Computed values

With r²SCAN+rVV10, we obtain for the band of the wag of NH2 bonded to Hf and Si (the higher in wavenumber of 2 such; one mode per cell) at the reacting site after the step N-H* + HfCl4 → N-HfCl3* + HCl on NH2-functionalized (101) face of α-cristobalite SiO2 (4.9 groups/nm²) (1.6 nm² supercell) (remark: one of several forms of this termination; the product may have lower forms) a relative contribution of the named vibration to the band of 79 %.

Calculations on the band of the skeletal bend at N bonded to two C and Si (mixed with the motion of the slab's own bonds; skeletal bend at Si bonded to N and three Si; the lower in wavenumber of 2 such; one mode per cell) at the reacting site after the step Hf(NEtMe)4 → Hf(NEtMe)3* + NEtMe* on bare Si(100), with buckled dimers (p(2×2)) (1.2 nm² cell) with r²SCAN+rVV10 (remark: the product may have lower forms; less sure, as it couples to atoms that were held) yield a relative contribution of the named vibration to the band of 31 %.

With r²SCAN+rVV10, we obtain for the band of the wag of NH2 bonded to Hf and Si (mixed with the twist of NH2 bonded to Hf and Si; the highest in wavenumber of 3 such; one mode per cell) at the reacting site before the step N-HfCl3* + NH3 → N-HfCl2(NH2)* + HCl (earlier: HfCl4 binds at N-H and loses Cl as HCl) on β-Si3N4(0001) (NH2: 6.0 nm⁻², NH: 6.0 nm⁻²) (1.5 nm² supercell) a relative contribution of the named vibration to the band of 66 %.